Calculated properties

- TiPt$_6$Ga [P4/mmm]: BEEF-vdW mass density 17.12 g/cm^3, ΔE vs. competing phases -5 meV per atom, density of states at the Fermi level 0.58 per eV per atom
- epsilon1-Cu3Ge [Pmmn]: DFT (r2SCAN) mass density 8.80 g/cm^3, ΔE vs. competing phases 17 meV per atom, density of states at the Fermi level 0.26 per eV per atom
- Mg4Te3Se [P-43m]: r2SCAN+rVV10 mass density 3.70 g/cm^3, ΔE vs. competing phases 20 meV per atom, cohesive energy 3.30 eV atom⁻¹
- BaSr$_7$Rh$_8$Te$_8$O$_{48}$ [C2]: DFT (r2SCAN) mass density 5.44 g/cm^3, ΔE vs. competing phases 11 meV per atom, cohesive energy 4.57 eV atom⁻¹
- Sc$_2$GeTe$_4$ [Imma]: r2SCAN+rVV10 mass density 5.50 g/cm^3, ΔE vs. competing phases 65 meV per atom, cohesive energy 4.20 eV atom⁻¹
- Ta$_2$GaC MAX phase: DFT (r2SCAN) mass density 13.00 g/cm^3, ΔE vs. competing phases -8 meV per atom, cohesive energy 7.17 eV atom⁻¹, density of states at the Fermi level 0.38 per eV per atom [experiment: density 13.01 g/cm³ (X-ray diffraction)]
- YO [Fm-3m], nonmagnetic calculation: r2SCAN+rVV10 mass density 6.37 g/cm^3, cohesive energy 6.67 eV atom⁻¹, density of states at the Fermi level 0.384 per eV per atom
- Ruddlesden-Popper Sr$_3$Fe$_2$O$_7$: r2SCAN+U mass density 5.41 g/cm^3, ΔE vs. competing phases 0 meV per atom, density of states at the Fermi level 0.09 per eV per atom
- Fe$_2$Co$_2$Al [R-3m]: DFT (r2SCAN) mass density 7.43 g/cm^3, ΔE vs. competing phases 17 meV per atom, cohesive energy 4.78 eV atom⁻¹, density of states at the Fermi level 0.36 per eV per atom
- Ti$_{12}$Ga$_3$Ge [P-6m2]: DFT (r2SCAN) mass density 5.52 g/cm^3, ΔE vs. competing phases 11 meV per atom, cohesive energy 4.66 eV atom⁻¹, density of states at the Fermi level 0.36 per eV per atom
- LiCu$_3$S$_3$ [R3m]: DFT (r2SCAN) mass density 3.83 g/cm^3, ΔE vs. competing phases 82 meV per atom, cohesive energy 3.62 eV atom⁻¹, density of states at the Fermi level 0.66 per eV per atom
- stannite Cu$_2$CdSiTe$_4$ [I-42m]: optB86b-vdW mass density 5.74 g/cm^3, ΔE vs. competing phases 8 meV per atom [experiment: density 5.86 g/cm³ (stannite, 300 K, X-ray)]
- CaAl$_2$Si$_2$ [P-3m1]: DFT (r2SCAN) mass density 2.37 g/cm^3, ΔE vs. competing phases -69 meV per atom, cohesive energy 4.08 eV atom⁻¹, density of states at the Fermi level 0.09 per eV per atom
- Ca$_3$Ni$_2$O$_7$ [Cmc2$_1$]: DFT (r2SCAN) mass density 4.48 g/cm^3, ΔE vs. competing phases 61 meV per atom, cohesive energy 5.03 eV atom⁻¹
- Nb$_{40}$BC$_{28}$ [C2], nonmagnetic calculation: DFT (r2SCAN) mass density 7.59 g/cm^3, cohesive energy 7.53 eV atom⁻¹, density of states at the Fermi level 0.376 per eV per atom
- Sc$_2$SiTe [R-3m]: r2SCAN+rVV10 mass density 4.45 g/cm^3, ΔE vs. competing phases 48 meV per atom, cohesive energy 5.02 eV atom⁻¹, density of states at the Fermi level 0.15 per eV per atom
- Ta$_2$NbAu$_2$ [I4/mmm]: DFT (r2SCAN) mass density 16.03 g/cm^3, ΔE vs. competing phases -1 meV per atom, cohesive energy 6.02 eV atom⁻¹, density of states at the Fermi level 0.63 per eV per atom
- CsCuS$_4$ [P2$_1$2$_1$2$_1$]: r2SCAN+rVV10 mass density 3.53 g/cm^3, ΔE vs. competing phases 5 meV per atom, cohesive energy 3.42 eV atom⁻¹
- LiZr3In4 [P4/mmm]: r2SCAN+rVV10 mass density 7.43 g/cm^3, ΔE vs. competing phases 4 meV per atom, cohesive energy 4.20 eV atom⁻¹, density of states at the Fermi level 0.49 per eV per atom
- emplectite (BiCuS$_2$): r2SCAN+rVV10 mass density 6.48 g/cm^3, ΔE vs. competing phases -4 meV per atom, cohesive energy 3.56 eV atom⁻¹ [experiment: density 6.393 g/cm³ (emplectite, calculated from cell, X-ray)]
- AgAsF$_6$ [Fm-3m]: r2SCAN+rVV10 mass density 3.46 g/cm^3, ΔE vs. competing phases 50 meV per atom, cohesive energy 3.46 eV atom⁻¹
- WC-type ZrS: r2SCAN+rVV10 mass density 5.76 g/cm^3, ΔE vs. competing phases -209 meV per atom, cohesive energy 6.43 eV atom⁻¹, density of states at the Fermi level 0.07 per eV per atom
- Ni$_{36}$Ga$_4$B$_{32}$S [Pm], nonmagnetic calculation: DFT (r2SCAN) mass density 7.35 g/cm^3, cohesive energy 5.40 eV atom⁻¹, density of states at the Fermi level 0.309 per eV per atom
- Tl2PbZrS4 [C2/c]: DFT (r2SCAN) mass density 6.68 g/cm^3, ΔE vs. competing phases -8 meV per atom, cohesive energy 4.12 eV atom⁻¹